Calculated properties

When Sr3Sn2VO9 (C2/m) is calculated with r²SCAN+U, the magnitude of the V spin magnetic moment with spin-orbit coupling is 0.78 Bohr magnetons. We ran r²SCAN+rVV10 on NaTl3U2Te6 (C2/m) and found that its magnitude of the U spin magnetic moment with spin-orbit coupling is 2.06 Bohr magnetons and its net spin moment with SOC is 3.85 μB per formula unit. When MnAu7In2Sb2 (I4/mmm) is calculated with r2SCAN meta-GGA, the magnitude of the Mn spin magnetic moment with spin-orbit coupling is 4.36 Bohr magnetons. We ran r²SCAN+U+rVV10 on AgWCl6 (P-1) and found that its magnitude of the W spin magnetic moment with spin-orbit coupling is 0.63 Bohr magnetons and its net spin moment with SOC is 0.96 μB per formula unit.